We ran r²SCAN+rVV10 on neutral V(S) (next to 1 Re and 2 Ta) in a sheet of TaMoReS6 (27-atom cell) and found that its VBM depth below vacuum is 5.75 eV.
We ran DFT-r2SCAN on HgAlBSnO6 (R3) and found that its E_f is -1.92 eV/atom.
We ran PET-OMat-S (machine-learned potential) on Mg6AuBi2 (P-62m) and found that its E_f is -0.30 eV/atom.
When La(Sr) in Sr2Ca6RhAg (Fm-3m) (1 in 8) is calculated with BLYP, the density of states within about 0.4 eV of the Fermi energy is 0.784 states/eV per atom.
We ran WC on Sr6Cu5AgZn6 (P-6) (remark: doubtful: it includes the strain energy of another functional's geometry) and found that its E_f is -0.05 eV/atom.
When neutral Hf(i) in HfPdIn2 (P4/mmm) (32-atom cell, from the pure elements) is calculated with r²SCAN+SOC (remark: doubtful: it includes the strain energy of another functional's geometry), the formation enthalpy is 4.23 eV.
When a neutral Bi-on-Sb antisite (site 1 of 2) in Y6As2Sb3Bi (P-1) (36-atom cell) is calculated with DFT-r2SCAN, the density of states within about 0.4 eV of the Fermi energy is 0.118 states/eV per atom.
When a neutral Nb-on-Sc antisite in ScNbCo4 (F-43m) (24-atom cell) is calculated with DFT-HSE06, the spin polarisation of the electronic states near the Fermi level is 8.58 %, the total spin moment per cell is 21.53 μB and the highest spin magnetic moment among all atomic sites is 1.782 μB.